formula	space group	case	method	volume [Å3/atom]
Pb₂ScKO₆	Amm2	P = 8 GPa	PW91	14.9